[r2SCAN with hybrid band edges] a-Ti0.9Hf0.1O1.45N0.36/4H-SiC stack (remark: a learned potential made the glass; this method failed a lab check: barrier for electrons): conduction band offset (Ti0.9Hf0.1O1.45N0.36 minus 4H-SiC) = -0.756 eV
[r2SCAN+rVV10 with HSE06 band edges] Pt(111) on a KNdTe2(10-14) substrate (remark: this method failed a lab check: a barrier's change between two metals on one substrate; 4f levels left out): E_c − E_F at the interface = 0.74 eV, E_F − E_v at the interface = 0.85 eV
[r2SCAN with HSE06 band edges] MgLa/InAs(110) metal-semiconductor junction (remark: this method failed its lab check): E_c − E_F at the interface = -0.50 eV, E_F − E_v at the interface = 0.75 eV
[r2SCAN+rVV10 with HSE06 band edges] Ir(111)/LaAlO3(10−10) interface: E_c − E_F at the interface = 2.55 eV
[DFT (r2SCAN)] Sc_Ti substitutional defect at the interface between TiSi(111) and Si(001), 1.12×10¹⁴ atoms/cm² (remark: an idealized interface; this method failed its lab check): n-type Schottky barrier Φ_Bn = 0.39 eV, hole Schottky barrier height = 0.39 eV
[r2SCAN with HSE06 band edges] Nb3Ga/4H-SiC(0001) metal-semiconductor junction (remark: this method failed its lab check): E_c − E_F at the interface = 1.05 eV, E_F − E_v at the interface = 2.08 eV
[r2SCAN with HSE06 band edges] Os/GaSb(110) metal-semiconductor junction (remark: this method failed a lab check: a barrier's change between two contacts on one III–V crystal; this method failed a lab check: a barrier's change between two nitrides or other such compounds on Si or Ge): E_c − E_F at the interface = 0.14 eV, E_F − E_v at the interface = 0.40 eV
[r2SCAN with HSE06 band edges] ScAl3/SiGe(110) metal-semiconductor junction (remark: this method failed its lab check): E_c − E_F at the interface = 0.43 eV, E_F − E_v at the interface = 0.60 eV
[r2SCAN with HSE06 band edges] YGa/CdS(0001) metal-semiconductor junction (remark: this method failed its lab check): E_c − E_F at the interface = -0.66 eV, E_F − E_v at the interface = 2.82 eV
[r2SCAN with HSE06 band edges] HfC on GaSb(001) (remark: this method failed a lab check: a barrier's change between two contacts on one III–V crystal; this method failed a lab check: a barrier's change between two nitrides or other such compounds on Si or Ge): E_c − E_F at the interface = 0.25 eV, E_F − E_v at the interface = 0.29 eV
[r2SCAN+rVV10 with HSE06 band edges] VNi3(112) on a KN3(101) substrate (remark: this method failed a lab check: a barrier's change between two metals on one substrate): E_c − E_F at the interface = 3.10 eV, E_F − E_v at the interface = 2.42 eV
[r2SCAN with HSE06 band edges] Ca5Si3 on AlGaAs2(001) (remark: this method failed its lab check): E_c − E_F at the interface = 0.73 eV, E_F − E_v at the interface = 1.00 eV